At the DD-PBE0 level, one N atom replacing one O atom in amorphous In-Ga-Zn oxide (In:Ga:Zn atomic ratio 4:2:3) (O site with bonds of 1.88 Å to Ga, 2.05 and 2.06 Å to Zn and 2.41 Å to In before substitution) (remark: a learned potential made the glass; not checked against measurements, and a related check on crystals missed; a single hole may be bound too weakly; one site in one model) shows a defect correlation energy U_eff of -0.63 eV.
At the ωB97M-V//ωB97X-D3(BJ) level, gaseous Fe(C2H4)(CO)4⁺ (cation of: tetracarbonyl(ethylene)iron) shows a ground state multiplicity M of 2.
At the ωB97M-V//ωB97X-D3(BJ) level, e + SiH<sub>2</sub>I<sub>2</sub> → H + SiHI<sub>2</sub>+ + 2e (dissociative ionization, gas phase) (remark: not checked against measurements) shows a thermodynamic threshold (T = 0 K) of 11.04 eV.
At the ωB97M(2)//PBE0-D3(BJ) level, the gas-phase reaction Co(MeCp)(chd) + NH3 → Co(NH2)(chd) + MeCpH (chd: 1,3-cyclohexadiene) (remark: not checked against measurements; far from the other functionals; a ground state's spin is unsure) shows a ΔH_298K for the reaction of 372.7 kJ/mol.
At the scalar-relativistic r2SCAN level, an isolated pair of neutral Ne atoms (lowest electronic state found, spin-unrestricted) shows a net number of unpaired spins at a separation of 0.1 Å of 2, a net number of unpaired spins at a separation of 0.15 Å of 0.00, a net number of unpaired spins at a separation of 0.2 Å of 0.00, a net number of unpaired spins at a separation of 0.25 Å of 2, a net number of unpaired spins at a separation of 0.3 Å of 4 and a net number of unpaired spins at a separation of 0.35 Å of 4.
According to RPBE//r2SCAN+rVV10, the reaction La* + 3 F* + CH3SH(g) → La vacancy + LaF2(SCH3)(g) + HF(g) at a top La atom (originally bonded to 9 F) on (0001) facet of LaF<sub>3</sub> (1.33 nm^2 surface supercell) (remark: r2SCAN+rVV10 missed its lab check on which materials etch) has a ΔE<sub>overall</sub> per atom removed of 4.06 eV.
According to vdW-DF2, CF<sub>4</sub>/NiSi(010), clean surface, Pnma setting (b shortest) (coverage 0.89 × 10¹⁴ cm⁻², molecular state) (remark: not checked against measurements; the thin slab distorts; the surface is metastable, as it has a lower form) has an adsorption energy E<sub>ads</sub> (negative = exothermic) of -0.16 eV.
At the scalar-relativistic r2SCAN level, a two-atom system of uncharged Cu and Cd in free space (different orbitals for different spins, lowest state found) shows a total spin squared ⟨S²⟩ at an interatomic distance of 0.7 Å of 0.76, a total spin squared ⟨S²⟩ at an interatomic distance of 0.8 Å of 3.76, a total spin squared ⟨S²⟩ at an interatomic distance of 0.9 Å of 3.76, a total spin squared ⟨S²⟩ at an interatomic distance of 1 Å of 3.76, a total spin squared ⟨S²⟩ at an interatomic distance of 1.1 Å of 0.76 and a total spin squared ⟨S²⟩ at an interatomic distance of 1.2 Å of 0.77.